Q: What does GGA-PBEsol give for the barium chromium sulfide BaCrS2 in No. 129 (two-up, two-down spin sequence)?
A: The magnetic moment is 0.00 μB/atom.

Task: estimate the r2SCAN meta-GGA result for ordered LiMg0.5Cd0.5N in No. 160.
Answer: volume 11.3 Å³/atom

Q: What does r2SCAN meta-GGA give for Mg2PN3 in Cmc21 (+2.4% biaxial strain in the (100) plane, other dimensions held)?
A: The electron effective mass is 0.37 m_e.

Q: What does SevenNet-0 (machine-learned potential) give for Hf2Ti2Cd2AlGa in Pmm2?
A: The volume is 18.5 Å³/atom.

Q: What does MACE-MPA-0 (machine-learned potential) give for SnGe2SiO8 in Cmmm (-1.6% uniaxial strain along [010])?
A: The volume is 9.8 Å³/atom.

Q: What does Stillinger-Weber (force field) give for Zn2HgS2Te in Cm (remark: without LO-TO splitting)?
A: The highest zone-center phonon is 439 cm-1.

Task: estimate the GGA-PBEsol result for Pd3In2 intermetallic in No. 70 (in the Au3In2 lattice) (remark: doubtful: it relaxed to a cell whose proportions differ from the given one's by over 8%).
Answer: density of states within about 0.2 eV of the Fermi level 0.409 states/eV per atom

Task: estimate the r2SCAN meta-GGA result for Ti4MnSe8 in C2/m.
Answer: density of states within about 0.4 eV of the Fermi level 0.414 states/eV per atom, spin polarisation near the Fermi level -24.75 % and largest spin moment on one atom 3.875 μB

Q: What does r²SCAN+D3(BJ) give for C2H6Cl2SSe in No. 4?
A: The formation energy is -0.30 eV/atom.

Q: What does vdW-DF2 give for ScGa3Al3Sb7 in R3m (remark: doubtful: it includes the strain energy of another functional's geometry)?
A: The formation energy is -0.25 eV/atom.

Task: estimate the r2SCAN meta-GGA result for Nb8Fe intermetallic in No. 139.
Answer: volume 17.1 Å³/atom

Q: What does HSE06+BSE give for thortveitite-type magnesium pyroarsenate in No. 12 (ε_[010] = +2%, uniaxial)?
A: The binding energy of the lowest direct exciton is 0.758 eV, the energy of the lowest bright exciton is 4.582 eV, the onset of strong absorption (10 per μm) is 4.460 eV, the reflectance at 589 nm is 8.658 % and the refractive index at 589 nm is 1.834.

Q: What does r²SCAN+D3(BJ) give for NbW2S5Te in No. 8 (under biaxial strain of -0.5% in the (010) plane)?
A: The calculated band gap is 0.00 eV.

Task: estimate the r2SCAN meta-GGA result for ordered LiMg0.5Cd0.5As in No. 115.
Answer: elastic constant C13 28.48 GPa, elastic constant C33 96.99 GPa, elastic constant C44 38.86 GPa, Poisson's ratio (Hill average) 0.210, longitudinal speed of sound in a polycrystal 4.950 km/s and transverse speed of sound in a polycrystal 3.000 km/s

Q: What does GGA-PBEsol give for chalcopyrite copper aluminum ditelluride ((001) plane strained biaxially by +3%, remaining dimensions unchanged)?
A: The hole mass (harmonic mean over directions) is 0.209 m_e, the energy relative to the unstrained cell is 17.27 meV/atom and the mean in-plane stress, positive in tension is 3.267 GPa.

Q: What does r2SCAN meta-GGA give for La2CoIn8 in P4/mmm?
A: The density is 7.652 g/cm³, the mean distance to the nearest neighbour is 3.049 Å, the lattice constant a is 4.679 Å, the lattice constant c is 12.44 Å and the mean distance from the Co site to its 8 nearest neighbours is 2.738 Å.